Computed values

| Compound | Space group | Case | Functional | Remark | Result | experiment |
|---|---|---|---|---|---|---|
| TaN | P-62m | - | HSE06, intrinsic part, bands filled at 300 K | two meshes differ by 9 | spin Hall conductivity in HSE06 with the spin along its own flow 12 ħ/e S/cm | - |
| orthorhombic MgCuSb | Pnma, #62 | - | r²SCAN | - | formation energy -0.25 eV/atom | - |
| tetragonal La2O2Te (lanthanum oxytelluride) | I4/mmm, #139 | - | HSE | - | calculated least direct gap 3.06 eV; density 6.52 g/cm³; energy above competing phases -206 meV/atom | - |
| spinel Mn ferrite | Fd-3m, #227 | temperature: 300 | Boltzmann equation in the hybrid HSE06 | - | mean width of the phonons, as a share of their frequency, at 300 K by the Boltzmann equation in HSE06 2.50 %; share of the lattice thermal conductivity that is tunnelling between modes at 300 K by the Boltzmann equation in HSE06 4.00 % | - |
| tetragonal La2PtO4 | I4/mmm, #139 | - | r²SCAN | - | formation energy -2.77 eV/atom | - |
| tetragonal Mg4VO5 | I4/m, #87 | - | r2SCAN, with a core hole | - | mean O 1s binding energy with a core hole 531.66 eV; range of the O 1s binding energies over the sites 0.04 eV | - |
| orthorhombic Gd3GaO6 | Cmc2_1, #36 | - | a learned potential, harmonic, on a structure that the potential relaxed and DFT didn't | - | lowest optical phonon at Γ (negative if imaginary) by a learned potential 74 cm⁻¹; highest phonon at Γ without the LO shift by a learned potential 667 cm⁻¹; lowest phonon among the waves that double the cell (negative if imaginary) by a learned potential 60 cm⁻¹; most imaginary phonon (negative, or 0 if there is none) by a learned potential 0 cm⁻¹; top of the phonon spectrum by a learned potential 671 cm⁻¹; mean phonon frequency by a learned potential 318 cm⁻¹ | - |
| monoclinic Sr3La(CN2)2F5 | Cm, #8 | - | BSE on r2SCAN | - | linear dichroism of the C K edge 14.20 Mb; depth of the C K edge's first peak under the conduction band by the Bethe-Salpeter equation 3.2 eV | - |
| orthorhombic ordered Hf0.5Ti0.5O2 | P2_12_12, #18 | temperature: 300 | HSE | - | lattice thermal conductivity in its best direction at 300 K by the Boltzmann equation in HSE06 5.55 W/(m K); mean lattice thermal conductivity with one isotope of each element at 300 K by the Boltzmann equation in HSE06 4.34 W/(m K); share of the heat-carrying phonons' scattering that is by four-phonon collisions at 300 K by the Boltzmann equation in HSE06 10.0 %; free path beyond which half of the heat is carried at 300 K by the Boltzmann equation in HSE06 28.0 nm; lattice thermal conductivity along a at 300 K by the Boltzmann equation in HSE06 4.50 W/(m K); lattice thermal conductivity along b at 300 K by the Boltzmann equation in HSE06 5.55 W/(m K) | - |
| rhombohedral Fe5Co2(10-10) surface | R-3m, #166 | - | r²SCAN | - | surface energy 2.86 J/m2 | - |
| ferrite (elemental iron) | - | (310) surface plane | r²SCAN | - | work function 4.00 eV | Fe (Im-3m): work function 4.67 eV |
| monoclinic Mg2VBr6 | C2/m, #12 | - | r2SCAN+U+rVV10 | - | formation energy -1.54 eV/atom | - |